AlGeP [#156] by HSE06 with spin–orbit coupling => undoped conductivity over relaxation time (a, 600 K) 8.3e-05 ×10¹⁸ per Ω m s, undoped conductivity over relaxation time (a, 900 K) 0.0073 ×10¹⁸ per Ω m s, undoped conductivity over relaxation time (c, 600 K) 4e-05 ×10¹⁸ per Ω m s, undoped conductivity over relaxation time (c, 900 K) 0.0035 ×10¹⁸ per Ω m s
barium indium tantalum oxide (Ba4InTaO8) [#65], 600 K by DFT (r2SCAN) => lattice thermal conductivity within one 100 nm grain (a) 1.7 W/(m K), lattice thermal conductivity within one 100 nm grain (b) 1.3 W/(m K), lattice thermal conductivity within one 100 nm grain (c) 1.6 W/(m K)
β-AgVO3 [#8], conduction electrons by HSE06 with spin–orbit coupling => Seebeck coefficient at 600 K (doping 1e+18 per cm³) -781 μV/K, Seebeck coefficient at 600 K (doping 1e+19 per cm³) -583 μV/K, Seebeck coefficient at 600 K (doping 1e+20 per cm³) -385 μV/K, Seebeck coefficient at 600 K (doping 1e+21 per cm³) -191 μV/K
indium gallium antimonide (InGa3Sb4) [#215] by r2SCAN+rVV10 (remark: without LO-TO splitting) => top optical phonon 215 cm-1
TlTbP2Se6 [#4] by r2SCAN+rVV10 and r2SCAN => elastic constant (C44) 21.5 GPa, elastic constant (C55) 13.4 GPa, elastic constant (C66) 19.0 GPa, elastic constant (C15) 0.7 GPa, elastic constant (C25) 2.3 GPa, elastic constant (C35) 2.8 GPa
Ba2YO3F [#129] by hybrid DFT (HSE06) => electronic permittivity 3.30, refractive index 1.82, birefringence 0.021, reflectance below the gap 0.084, electronic polarisability 13.5 Å³ per formula unit
ZrSiO4 [I41/amd] by DFT (r2SCAN) => mean phonon frequency (Zr) 237 cm-1, mean phonon frequency (Si) 599 cm-1, mean phonon frequency (O) 507 cm-1
Eu3WO6(BO3) [#173] by DFT (r2SCAN) => calculated non-polar reference's band gap 0.35 eV
terbium manganese bromide (Tb7MnBr12) [#148] by r2SCAN+rVV10 => rms displacement along one axis at 298 K (Tb) 0.113 Å, rms displacement along one axis at 298 K (Mn) 0.102 Å, rms displacement along one axis at 298 K (Br) 0.145 Å
CsMnCl3 [R-3m] by r2SCAN+U+rVV10 => energy of formation -1.98 eV/atom; vs measured: formation enthalpy = -228.8 kcal/mol (CsMnCl3-I, rhombohedral, 298 K, solution calorimetry)
sodium barium niobium oxide (NaBa3NbO6) [#167] by DFT (r2SCAN) => Frohlich coupling (hole) 6.6, Frohlich coupling (electron) 3.3
Ti-Fe-Ir-Al compound TiFeIrAl [#216], 300 K by DFT (r2SCAN) => cubic forces at classical thermal displacements percent of harmonic 9, four phonon percent of heat carrying phonons scattering 2, tunnelling percent of conductivity 0.00
AgPtF6 [P-1], at 300 K by DFT (r2SCAN) => frequency below which heat is carried (50%) 43 cm-1, frequency below which heat is carried (90%) 165 cm-1
barium lanthanum zinc oxide (BaLa2ZnO5) [#140], conduction electrons by HSE06 with spin–orbit coupling => Seebeck coefficient at 600 K (doping 1e+18 per cm³) -569 μV/K, Seebeck coefficient at 600 K (doping 1e+19 per cm³) -372 μV/K, Seebeck coefficient at 600 K (doping 1e+20 per cm³) -184 μV/K, Seebeck coefficient at 600 K (doping 1e+21 per cm³) -49 μV/K
holmium molybdenum carbide (Ho2Mo2C3) [#12] by DFT (r2SCAN) => plasma energy 2.6 eV, root mean square Fermi speed 0.30 ×10⁶ m/s, coupling weighted logarithmic mean phonon energy 28 meV, coupling weighted root mean square phonon energy 44 meV, lambda times mean square phonon energy 890 meV², phonon energy below which half of lambda lies 25 meV
Ag2FeGeSe4 [Pmn21] by DFT (r2SCAN) => calculated least direct gap 0.59 eV
Ag2HgGeTe2S2 [Fmm2] by HSE06 with spin–orbit coupling => undoped Seebeck coefficient (a, 300 K) -28 μV/K, undoped Seebeck coefficient (a, 600 K) 66 μV/K, undoped Seebeck coefficient (a, 900 K) 77 μV/K, undoped Seebeck coefficient (b, 300 K) -649 μV/K, undoped Seebeck coefficient (b, 600 K) -366 μV/K, undoped Seebeck coefficient (b, 900 K) -289 μV/K
Cs4CdSb2Cl12 [#166] by r2SCAN and r2SCAN+rVV10 => electronic permittivity 3.33, ionic permittivity 5.08, refractive index 1.82, birefringence 0.003, reflectance below the gap 0.085, electronic polarisability 62.2 Å³ per formula unit
stibiocolumbite (NbSbO4) by DFT (r2SCAN) => largest shear thickness coupling k2 31.6 %, largest clamped film e31f 7.48 C/m², largest harvesting figure 48.7 GPa
CdZnSeS [#160] by DFT (r2SCAN) => mean phonon frequency (Cd) 107 cm-1, mean phonon frequency (Zn) 129 cm-1, mean phonon frequency (Se) 161 cm-1, mean phonon frequency (S) 238 cm-1
cesium gold oxide (Cs3AuO) [#194] by r2SCAN+rVV10 => mean phonon frequency (Cs) 62 cm-1, mean phonon frequency (Au) 30 cm-1, mean phonon frequency (O) 235 cm-1
Pb2Bi2Se5 [P-3m1] by r2SCAN with spin–orbit coupling (remark: The undoped crystal's own electrons and holes change the coefficient by 10 μV/K or more up to 10¹⁸ per cm³ at 300 K, up to 10¹⁹ at 600 K and up to 10²⁰ at 900 K, and the second set's often at heavier doping and lower temperature too. Those values hang on the gap, and on giving electrons and holes the same relaxation time. r2SCAN usually makes a gap too narrow. HSE06 gives these bands a gap of 0.30 eV) => undoped conductivity over relaxation time (a, 300 K) 0.029 ×10¹⁸ per Ω m s, undoped conductivity over relaxation time (a, 600 K) 0.55 ×10¹⁸ per Ω m s, undoped conductivity over relaxation time (a, 900 K) 2.0 ×10¹⁸ per Ω m s, undoped conductivity over relaxation time (c, 300 K) 0.0095 ×10¹⁸ per Ω m s, undoped conductivity over relaxation time (c, 600 K) 0.19 ×10¹⁸ per Ω m s, undoped conductivity over relaxation time (c, 900 K) 0.71 ×10¹⁸ per Ω m s
FeNbO3F [#11] by r2SCAN+U => isochoric specific heat at 298 K 0.545 J/(g K)
indium gallium fluoride (InGaF6) [#148] by DFT (r2SCAN) => electronic permittivity 2.24, ionic permittivity 3.74, refractive index 1.50, birefringence 0.012, reflectance below the gap 0.040, electronic polarisability 7.25 Å³ per formula unit